## H-decorated O vacancy near the interface of amorphous SiO2 on amorphous InGaZnO4, 2.2 Å into the amorphous InGaZnO4 from interface 2
HSE06 results
remark: one site in one model; shallow levels aren't counted; the passivant doesn't stay bonded at the defect; includes a wider rearrangement of the stack
stable charge across the gap of amorphous InGaZnO4: 3 e

## W_Ga with added F near the a-Al2O3/a-InGaZnO4 interface, 2.4 Å into the amorphous InGaZnO4 from interface 1
HISS results
remark: one site in one model; shallow levels aren't counted; includes a wider rearrangement of the stack
stable charge across the gap of amorphous InGaZnO4: 2 e